{"formula": "bare θ-TaN(0001), ending in Ta", "case": "O atom (bonded to 3 Ta of the surface; one of 2 alike) of reacted MoO2Cl2 (split into ClMo (on Ta), 2 × O (on Ta) and Cl (on Ta)), adsorbate coverage of 1.12 per nm²", "xc": "r2SCAN ΔSCF on r2SCAN+rVV10 geometries", "remark": "not checked against measurements; the surface is metastable, as it has a lower form; other products may be lower", "core-level O 1s binding-energy shift (relative to O bonded to Mo in gaseous MoO2Cl2, after adding the adsorbate-free surface's work function) [eV]": -2.87, "initial-state part of the O 1s shift (relative to O bonded to Mo in gaseous MoO2Cl2, after adding the adsorbate-free surface's work function) [eV]": -0.39, "final-state (screening) part of the O 1s shift (relative to O bonded to Mo in gaseous MoO2Cl2, after adding the adsorbate-free surface's work function) [eV]": -2.48}
{"formula": "HfO2 with an interfacial layer of SiO2 on Si0.75Ge0.25(001) strained to match silicon", "case": "O atom (bonded to 2 Si at 1.61 to 1.63 Å with an angle of 148°; 2.1 Å from the defect's centre; at the Si0.75Ge0.25/SiO2 interface at the channel's lower face) at a Si dangling bond (backed by two Ge and one O) with added Cl (charge 0; 0.5 Å into the amorphous SiO2 from the Si0.75Ge0.25/SiO2 interface at the channel's lower face) in a stack", "xc": "r2SCAN ΔSCF on HSE06 geometries", "remark": "atoms' shifts narrowly missed their lab check; one small model of the interface; the alloy is an ordered stand-in", "core-level O 1s binding-energy shift (relative to the mean line inside the amorphous SiO2 on the channel's upper face without the defect) [eV]": -1.09}
{"formula": "amorphous In-Ga-Zn-O (In:Ga:Zn = 2:1:3)", "case": "O atom (neighbours Ga at 1.84 Å (which has 5 O), Zn at 1.88 Å (4 O), Zn at 1.94 Å (4 O); 2.76 Å from the defect) at an O vacancy holding one H (charge +1; as H on metal; the missing O was bonded to 1 In, 1 Ga and 1 Zn; nearest metals Zn at 1.9 Å, In at 2.2 Å, In at 3.0 Å, Zn at 3.1 Å and Zn at 3.1 Å)", "xc": "r2SCAN ΔSCF", "remark": "not checked against measurements; a learned potential made the glass; includes a lasting rearrangement of the glass; without the cell's charged background, about 0.2 eV higher per unit of positive charge", "core-level O 1s binding-energy shift (relative to its element's mean in the defect-free film) [eV]": -0.75}
{"formula": "SiO2 on (001)-oriented Si with 1.5% compressive biaxial strain applied", "case": "O atom (bonded to 1 Si at 1.53 Å; 0.0 Å from the defect's centre; 5.4 Å into the amorphous SiO2 from the interface) at an O dangling bond (backed by one Si) (charge -1; 5.4 Å into the amorphous SiO2 from the interface) in a stack", "xc": "r2SCAN ΔSCF on HSE06 geometries", "remark": "atoms' shifts narrowly missed their lab check; one small model of the interface", "core-level O 1s binding-energy shift (relative to the same atom without the defect) [eV]": -5.27}
{"formula": "amorphous indium gallium oxide with an atomic In:Ga ratio of 2:1", "case": "O atom (neighbours Ga at 1.83 Å (which has 4 O), In at 2.10 Å (6 O), In at 2.40 Å (5 O); 2.37 Å from the defect) at interstitial H (charge -1; as H on metal; nearest metals In at 1.9 Å, In at 2.0 Å, In at 2.3 Å, Ga at 3.2 Å and In at 3.3 Å)", "xc": "LAK ΔSCF on r2SCAN geometries", "remark": "not checked against measurements; a learned potential made the glass; usually not the lowest form at this charge; without the cell's charged background, about 0.2 eV higher per unit of positive charge", "core-level O 1s binding-energy shift (relative to its element's mean in the defect-free film) [eV]": -0.73}
{"formula": "amorphous indium zinc oxide with an atomic In:Zn ratio of 1:3", "case": "O atom (neighbours Zn at 1.96 Å (which has 4 O), Zn at 2.01 Å (4 O), Zn at 2.03 Å (4 O), In at 2.14 Å (5 O)), quenched, defect-free, sample ID 7", "xc": "r2SCAN ΔSCF", "remark": "not checked against measurements; a learned potential made the glass", "core-level O 1s binding-energy shift (relative to its element's mean in the defect-free film) [eV]": 0.51}
{"formula": "monoclinic Ga2O3", "case": "Zn substitutional on Ga next to a S substitutional on O (Zn_{Ga}–S_{O}), charge +3, on the Ga site with 6 O at 1.94 to 2.08 Å and the O site with 4 Ga at 1.87 to 2.07 Å, atom: O with 1 S at 1.59 Å and 1 Ga at 1.93 Å, 1.6 Å from the defect", "xc": "r2SCAN ΔSCF", "remark": "such values missed their lab check", "core-level O 1s binding-energy shift (relative to the same site in the perfect crystal) [eV]": 2.93, "core-level O 1s binding-energy shift (relative to the mean over O's sites in the perfect crystal) [eV]": 2.71, "initial-state part of the O 1s shift (relative to the same site in the perfect crystal) [eV]": 2.89, "final-state (screening) part of the O 1s shift (relative to the same site in the perfect crystal) [eV]": 0.04}
{"formula": "clean anatase TiO2(101) surface", "case": "O atom (bonded to H and C, and to Ti of the surface; donating an H bond to O) of intact adsorbed iPrOH, adsorbate coverage of 0.86 per nm²", "xc": "PBEsol ΔSCF on r2SCAN+rVV10 geometries", "remark": "not checked against measurements", "core-level O 1s binding-energy shift (relative to O bonded to H and C in gaseous iPrOH) [eV]": 0.05}
{"formula": "SiO2/Si3N4", "case": "O atom (bonded to 2 Si at 1.64 to 1.65 Å with an angle of 115°; 4.7 Å from the defect's centre; 1.4 Å into the amorphous SiO2 from the interface) at an O vacancy (charge 0; 5.2 Å into the amorphous SiO2 from the interface) in a stack", "xc": "r2SCAN ΔSCF on HSE06 geometries", "remark": "atoms' shifts narrowly missed their lab check; one small model of the interface", "core-level O 1s binding-energy shift (relative to the same atom without the defect) [eV]": 0.02}
{"formula": "bare Cu(111)", "case": "O atom (bonded to 3 Cu of the surface; one of 2 alike) of the adsorbed product of the step O2 → O* + O* (O2 dissociates at its O-O bond), coverage 1.14 per nm²", "xc": "PBEsol ΔSCF on r2SCAN+rVV10 geometries", "remark": "not checked against measurements; the product may have lower forms", "core-level O 1s binding-energy shift (relative to O bonded to 2 H in gaseous H2O, after adding the adsorbate-free surface's work function) [eV]": -5.65}
{"formula": "amorphous In-Ga-Zn-O (In:Ga:Zn = 1:2:1)", "case": "O atom (neighbours Ga at 1.84 Å (which has 4 O), Ga at 1.85 Å (4 O), Ga at 2.03 Å (5 O); 2.85 Å from the defect) at interstitial H (charge -1; as H on metal; nearest metals Ga at 1.5 Å, Ga at 2.6 Å, Ga at 2.8 Å, Ga at 3.4 Å and Zn at 3.4 Å)", "xc": "LAK ΔSCF on r2SCAN geometries", "remark": "not checked against measurements; a learned potential made the glass; usually not the lowest form at this charge; includes a lasting rearrangement of the glass; without the cell's charged background, about 0.2 eV higher per unit of positive charge", "core-level O 1s binding-energy shift (relative to its element's mean in the defect-free film) [eV]": 0.72}
{"formula": "bilayer of a-HfO2 on top of a-Al2O3", "case": "O atom (bonded to 1 Al at 1.80 Å and 3 Hf at 2.21 to 2.33 Å; 2.6 Å from the defect's centre; 1.5 Å into the amorphous HfO2 from the interface) at interstitial H (charge -1; 0.1 Å into the amorphous HfO2 from the interface) in a stack", "xc": "r2SCAN ΔSCF on HSE06 geometries", "remark": "atoms' shifts narrowly missed their lab check; one small model of the interface; includes a wider rearrangement of the stack", "core-level O 1s binding-energy shift (relative to the same atom without the defect) [eV]": -0.16}
{"formula": "amorphous Ga-Zn oxide (Ga:Zn = 1:1)", "case": "O atom (neighbours Ga at 1.80 Å (which has 4 O), Zn at 1.91 Å (4 O), Zn at 1.91 Å (4 O); 3.32 Å from the defect) at an O vacancy (charge +2; the missing O was bonded to 1 Ga and 2 Zn; nearest metals Zn at 2.5 Å, Zn at 2.5 Å, Ga at 2.8 Å, Ga at 3.1 Å and Ga at 3.4 Å)", "xc": "HSE06 ΔSCF on r2SCAN geometries", "remark": "not checked against measurements; a learned potential made the glass; includes a lasting rearrangement of the glass; without the cell's charged background, about 0.2 eV higher per unit of positive charge", "core-level O 1s binding-energy shift (relative to its element's mean in the defect-free film) [eV]": -0.30}
{"formula": "amorphous InGaZnO4 of low density (5.24 g/cm³)", "case": "hydroxyl's O at interstitial H (charge +1)", "xc": "LAK ΔSCF on r2SCAN geometries", "remark": "a learned potential made the glass; without the cell's charged background, about 0.2 eV higher per unit of positive charge; some sites aren't minima in HSE06; some sites include a lasting rearrangement of the glass", "core-level O 1s binding-energy shift (relative to its element's mean in the defect-free film, mean over 36 sites) [eV]": 1.68, "core-level O 1s binding-energy shift (relative to its element's mean in the defect-free film, lowest of 36 sites) [eV]": 0.63, "core-level O 1s binding-energy shift (relative to its element's mean in the defect-free film, highest of 36 sites) [eV]": 2.32}
{"formula": "amorphous In-Ga-Zn-O (In:Ga:Zn = 1:3:2)", "case": "O atom (neighbours Ga at 1.88 Å (which has 5 O), Zn at 1.99 Å (4 O), Ga at 2.09 Å (4 O), In at 2.24 Å (6 O); 3.84 Å from the defect) at interstitial H (charge -1; as H on metal; nearest metals Ga at 1.8 Å, In at 1.9 Å, Ga at 3.1 Å, Ga at 3.3 Å and Ga at 3.3 Å)", "xc": "LAK ΔSCF on r2SCAN geometries", "remark": "not checked against measurements; a learned potential made the glass; usually not the lowest form at this charge; includes a lasting rearrangement of the glass; without the cell's charged background, about 0.2 eV higher per unit of positive charge", "core-level O 1s binding-energy shift (relative to its element's mean in the defect-free film) [eV]": -0.01}
{"formula": "GaN(0001)–Al2O3 interface structure", "case": "O atom (bonded to 3 Al at 1.74 to 1.83 Å; 3.4 Å from the defect's centre; 1.4 Å into the amorphous Al2O3 from the interface at the N face (000-1) of GaN) at an N dangling bond (backed by three Ga) with O in place of the N (charge 0; 1.2 Å into the GaN from the interface at the N face (000-1) of GaN) in a stack", "xc": "HSE06 ΔSCF", "remark": "atoms' shifts narrowly missed their lab check; one small model of the interface; the glass has partly ordered", "core-level O 1s binding-energy shift (relative to the mean line inside the amorphous Al2O3 without the defect) [eV]": -0.07}